Simulation summary

Task: estimate the harmonic transition-state theory on RPBE//rev-vdW-DF2 result for the reaction star-C4* → CCC* + C* on Si-terminated C54-TiSi2(111) (star-C4: three bare carbon atoms around a fourth) (remark: the surface itself rearranges).
Answer: log10(kf/s⁻¹) at 200 °C 2.6, log10(kf/s⁻¹) at 300 °C 4.5, log10(kf/s⁻¹) at 400 °C 5.8 and log10 of the site-normalized backward rate constant in s⁻¹ at unit coverages, 300 °C 3.8

Q: What does LAK on r²SCAN geometries give for an O atom (bonded to 1 In, 1 Ga and 1 Zn; 2.28 Å from the defect) at an O vacancy holding two H (charge +2; as one H on metal and a hydroxyl; the missing O was bonded to 2 Ga and 1 Zn; nearest metals Ga at 1.8 Å, Zn at 1.9 Å, Ga at 2.4 Å, In at 2.8 Å and Zn at 3.6 Å) in InGaZnO4 quenched into the amorphous state at 270 K ps⁻¹ (remark: such values missed their lab check; a learned potential made the glass; includes a lasting rearrangement of the glass)?
A: The C_Q(¹⁷O) is -4.24 MHz.

Q: What does rev-vdW-DF2 give for O_Se in free-standing monolayer 2H-WSe2?
A: The charge state with the lowest formation energy at midgap EF is 0.00 e.

Q: What does HSE06 give for defect complex V_O + 2 H near the heterointerface of an amorphous Al2O3 film on amorphous InGa3Zn2O8 (2.6 Å into the a-InGa3Zn2O8 from interface 1) (remark: one site in one model)?
A: The total spin magnetisation in charge state +2 is 0.00 μ_B.

Task: estimate the r²SCAN result for a vacancy on the silicon sublattice (V_Si) in hexagonal NbSi2 [P6222, No. 180].
Answer: defect relaxation volume (162-site supercell) -1.0 Å^3

Task: estimate the transition-state theory with Eckart tunneling on ωB97M-V//ωB97X-D3(BJ) result for the gas-phase ligand-exchange reaction SiF4 + BH3 → SiHF3 + BH2F (remark: not checked against measurements).
Answer: log₁₀ of the rate coefficient in cm³ molecule⁻¹ s⁻¹ at 100 °C in the high-pressure limit -21.5, log₁₀ of the rate coefficient in cm³ molecule⁻¹ s⁻¹ at 200 °C in the high-pressure limit -19.6, log₁₀ of the rate coefficient in cm³ molecule⁻¹ s⁻¹ at 300 °C in the high-pressure limit -18.4 and log₁₀ of the rate coefficient in cm³ molecule⁻¹ s⁻¹ at 400 °C in the high-pressure limit -17.5

Q: What does DLPNO-CCSD(T)/CBS//B3LYP-D4 plus ωB97M-V/SMD solvation give for the aqueous cleavage of the Si-H bond of Si(SiH3)3-H (a cluster model of silicon) by water (helped by F⁻) (3 further explicit waters, etchant at 1 mol/L, an alternative to the lowest path found, associative path) (remark: this method missed its lab check)?
A: The Gibbs free energy barrier at 25 °C (largest rise from the reactants or any preceding minimum) is 161.1 kJ mol⁻¹.

Q: What does LAK on r²SCAN geometries give for GaN:Mg (P6_3mc, N_Mg = 6.1×10²⁰ cm⁻³, substitutional on 1.39% of the Ga sublattice) (without spin-orbit coupling, periodic arrangement of neutral dopant atoms, undoped bulk r2SCAN cell dimensions) (remark: not checked against measurements)?
A: The impurity scattering potential for holes (rms matrix element times cell volume) at q = 0.40 Å⁻¹ and 0.08 eV from the valence band edge is 46 eV Å³.

Task: estimate the rev-vdW-DF2 on r²SCAN+rVV10 geometries result for the reaction Si-CH3 + HCl → Si-Cl + CH4 of one molecule with one Si-CH3 bond in hydrogenated amorphous silicon carbonitride (a-SiCN:H, 39 at.% H, Si36N22C28H54 cell) (3 typical bonds, averaged) (remark: barely checked against measurements; the glass is a bond-switching model; probably about 0.2 eV too low, to judge by coupled cluster on molecules; many such bonds gave no path; at some sites a higher saddle may lie on the way).
Answer: reaction barrier measured from the free molecule and the empty glass 1.16 eV and ETS − E(lowest state of the molecule beside the bond) 1.62 eV

Task: estimate the ωB97M-V//ωB97X-D3(BJ) result for the gas-phase dissociative ionization e⁻ + Al(OMe) → Al + OCH3⁺ (rearranged) + 2 e⁻ (remark: not checked against measurements).
Answer: thermodynamic threshold (T = 0 K) 12.24 eV

Task: estimate the r²SCAN ΔSCF result for an O atom (neighbours Ga at 1.82 Å (which has 4 O), In at 2.12 Å (5 O), In at 2.20 Å (6 O); 3.98 Å from the defect) at interstitial H (charge -1; as H on metal; nearest metals In at 1.8 Å, In at 2.0 Å, In at 2.8 Å, In at 3.0 Å and In at 3.4 Å) in amorphous InGaZnO_x (In/Ga/Zn molar ratio 3/1/2) (remark: not checked against measurements; a learned potential made the glass; usually not the lowest form at this charge; includes a lasting rearrangement of the glass; without the cell's charged background, about 0.2 eV higher per unit of positive charge).
Answer: O 1s BE shift vs. mean O BE of the defect-free film 0.04 eV

Task: estimate the GGA-PBEsol result for orthorhombic RuNbB [Pmma, No. 51] (relaxed using the r2SCAN functional, b the shortest axis and a the longest).
Answer: Sharvin conductance per unit area through the (111) plane 0.672 ×10¹⁵ S/m²

Task: estimate the PBE0-D3(BJ)//ωB97X-D3(BJ) result for the gas-phase ligand-exchange reaction In(CH3)3 + SiH2Cl2 → InH(CH3)2 + SiHCl2CH3 (remark: not checked against measurements).
Answer: ΔHr(T = 298 K) -41.4 kJ mol⁻¹

Q: What does rev-vdW-DF2//r²SCAN+rVV10 give for the ligand transfer F* + AlH(CH3)2 → H* + AlF(CH3)2, which hands H to a top Zr atom (originally bonded to 6 F) on β-ZrF4(100) surface (1.54 nm² slab cell) (remark: not checked against measurements)?
A: The E_ads before reaction (negative = bound) is -1.49 eV, the reaction energy at infinite separation of both reactants and products is 0.55 eV, the reaction energy with products still adsorbed, relative to the separated reactants is -1.20 eV and the E_des of the gaseous product is 1.75 eV.

Q: What does r²SCAN give for Cu at the Ir/SiO2 coincidence phase boundary, (111) plane of Ir against the O-terminated (0001) plane of α-quartz SiO2 (1 solute per 0.83 nm², 13:4 surface unit cell match, twist angle 13.9°, SiO2 strain -0.4% and -0.4%) (remark: not checked against measurements; an idealized interface, with no sites tried inside the SiO2; the partner has distorted; the fracture surfaces are metastable; the bare oxygen-rich face may have a lower form)?
A: The surface segregation energy, substitutional solute in bulk Ir to the Ir fracture surface, negative if bound is -0.40 eV.

Q: What does r²SCAN give for an In atom (bonded to 6 O at 2.15 to 2.28 Å) in amorphous InGaZnO_x (In/Ga/Zn molar ratio 3/1/1) (non-defective cell, melt-quench realization 2) (remark: such values missed their lab check, which had only other elements; a learned potential made the glass)?
A: The C_Q(¹¹⁵In) is -104 MHz and the η (EFG) is 0.69.

Q: What does r²SCAN with semicore states give for an In atom (bonded to 6 O at 2.09 to 2.47 Å) in amorphous InGaZnO_x (In/Ga/Zn molar ratio 5/1/3) (non-defective cell, melt-quench realization 2) (remark: such values missed their lab check, which had only other elements; a learned potential made the glass)?
A: The C_Q(¹¹⁵In) is -185 MHz.

Task: estimate the ωB97M(2)//PBE0-D3(BJ) result for the gas-phase reaction Ge(NEt2)4 + H2O → Ge(NEt2)3(OH) + HNEt2 (remark: not checked against measurements; the barrier from the reactants' complex may be much higher).
Answer: Δ‡H (one step, 298 K, from separated reactants) 76.3 kJ mol⁻¹

Q: What does optB88-vdW on rev-vdW-DF2 geometries give for an ordered monolayer of the amine C12H27N (R-NH2 → RNH2*, R = dodecyl) on pristine (0001) facet of Ru (packing density 4.54 molecules/nm², 2 per supercell) (remark: not checked against measurements)?
A: The monolayer formation energy per molecule from the uncoated substrate and the vapor (negative values favorable) is -2.37 eV.

Q: What does GGA-PBEsol give for silicon on a lattice site (Si_Ta) in bcc Ta (remark: this method missed its lab check)?
A: The hydrostatic strain-induced shift in formation energy at ΔV/V = -1.5% is -90 meV, the hydrostatic strain-induced shift in formation energy at ΔV/V = +1.5% is 85 meV, the E_f(ε) − E_f(0) for biaxial strain ε = -2% in the (110) plane is -164 meV, the E_f(ε) − E_f(0) for biaxial strain ε = +2% in the (110) plane is 65 meV, the change in defect formation energy at -1% strain under uniaxial stress along [100] is -23 meV and the change in defect formation energy at +1% strain under uniaxial stress along [100] is 8 meV.

Q: What does binary-encounter-Bethe (BEB) theory on Hartree-Fock orbitals with an ωB97M-V threshold give for gaseous AsH2Et (name: ethylarsine) (remark: not checked against measurements)?
A: The σ_max (total electron-impact ionization) is 10.3 Å² and the E(σ_max) for electron-impact ionization is 66 eV.

Q: What does ωB97M-V/SMD//B3LYP-D4 give for the first transition state in the aqueous oxidation of the Si-Si bond of SiH(SiH3)2-SiH3 (a cluster model of silicon) by HO2⁻ (3 further explicit waters, etchant at 1 mol/L, multistep oxidation; at this point: Si-O forms)?
A: The Wiberg bond order between the central Si and the leaving Si is 0.98, the IAO atomic charge at the Si centre is 0.00 e and the leaving-silicon IAO charge is 0.46 e.

Task: estimate the rev-vdW-DF2 result for CH3CHCH2/Mo(110).
Answer: shortest C-Mo distance (adsorbate C, surface Mo) 2.19 angstrom, shortest H-Mo distance (adsorbate H, surface Mo) 2.03 angstrom, maximum C-H bond length within the adsorbate 1.16 angstrom and d_max(C-C) within the adsorbate 1.52 angstrom

Q: What does RPBE//rev-vdW-DF2 give for the reaction RhF* + H* → Rh* + HF* on Al/Rh-terminated RhAl(110) (remark: the saddle is only one stage's, and another may be higher; DFT didn't follow the whole path)?
A: The activation energy relative to the separately adsorbed reactants is 0.66 eV.